{"compound": "BiSbSe3", "system": "2D sheet", "method": "HSE06@PBE", "E_vac − E_CBM [eV]": 4.7}
{"compound": "ZrSnS2Se2", "system": "2D sheet, biaxial in-plane strain ε = -1.5%", "method": "HSE", "remark": "doubtful", "E_vac − E_CBM [eV]": 6.0}
{"compound": "SnSSe", "system": "2D sheet", "method": "HSE06@PBE", "remark": "doubtful", "E_vac − E_CBM [eV]": 4.8}
{"compound": "ZrSnS4", "system": "2D sheet", "method": "GGA-PBEsol", "E_vac − E_CBM [eV]": 6.3}
{"compound": "SnGeS4", "system": "sheet, -2% uniaxial strain in its plane, at right angles to a shortest lattice vector", "method": "HSEsol", "E_vac − E_CBM [eV]": 5.5}
{"compound": "Y2Se2Te", "system": "sheet", "method": "GGA-PBEsol", "E_vac − E_CBM [eV]": 4.9}
{"compound": "molybdenum(VI) sulfide", "system": "2D sheet, biaxial in-plane strain ε = -0.5%", "method": "LDA", "remark": "doubtful: the cell may not be fully relaxed", "E_vac − E_CBM [eV]": 5.7}
{"compound": "YCl3", "system": "sheet, +1.5% biaxial strain in its plane", "method": "GGA-PBE", "E_vac − E_CBM [eV]": 3.2}
{"compound": "CoIrCl6", "system": "2D sheet, biaxial in-plane strain ε = +0.75%", "method": "HSE03", "E_vac − E_CBM [eV]": 5.1}
{"compound": "Bi4S3Te3", "system": "2D sheet", "method": "HSE", "remark": "doubtful", "E_vac − E_CBM [eV]": 4.2}
{"compound": "MoWS4", "system": "2D sheet, uniaxially strained in-plane by +4.5%, normal to a shortest lattice vector, remaining dimensions unchanged", "method": "GGA-PBE", "E_vac − E_CBM [eV]": 4.5}
{"compound": "InGaNb2S4Se4", "system": "2D sheet, in the unit cell of ScInNb2S4Se4", "method": "HSE", "remark": "doubtful", "E_vac − E_CBM [eV]": 5.3}
{"compound": "Hf3S4Se2", "system": "sheet, +0.5% uniaxial strain in its plane, at right angles to a shortest lattice vector", "method": "GGA-PBE", "E_vac − E_CBM [eV]": 5.0}
{"compound": "MnBi2Te4", "system": "2D sheet, biaxial in-plane strain ε = -0.8%", "method": "GGA-PBEsol", "E_vac − E_CBM [eV]": 4.1}
{"compound": "Mo2S3Te", "system": "2D sheet, biaxial in-plane strain ε = +3%", "method": "r²SCAN", "E_vac − E_CBM [eV]": 4.5}
{"compound": "Bi2Se2Te", "system": "sheet, +0.8% biaxial strain in its plane", "method": "RPBE+D3", "E_vac − E_CBM [eV]": 4.8}
{"compound": "Ga3P3H2", "system": "2D sheet", "method": "GGA-PBEsol", "remark": "doubtful", "E_vac − E_CBM [eV]": 2.2}
{"compound": "GeSb2Te4", "system": "sheet", "method": "PBEsol+SOC", "E_vac − E_CBM [eV]": 4.5}
{"compound": "germanium(II) sulfide", "system": "2D sheet", "method": "GGA-PBEsol", "E_vac − E_CBM [eV]": 3.3}
{"compound": "Sn4S5Se3", "system": "2D sheet, biaxial in-plane strain ε = +1.2%", "method": "GGA-PBEsol", "remark": "doubtful", "E_vac − E_CBM [eV]": 5.3}
{"compound": "V2MoReSeS7", "system": "sheet, on the lattice of W2MoReSeS7", "method": "r²SCAN", "remark": "doubtful", "E_vac − E_CBM [eV]": 5.2}
{"compound": "InBiPF", "system": "2D sheet", "method": "GGA-PBEsol", "remark": "doubtful", "E_vac − E_CBM [eV]": 4.9}
{"compound": "BaBrI", "system": "2D sheet", "method": "GGA-PBEsol", "remark": "doubtful", "E_vac − E_CBM [eV]": 2.7}
{"compound": "Bi2SeTe2", "system": "sheet", "method": "BLYP", "E_vac − E_CBM [eV]": 4.2}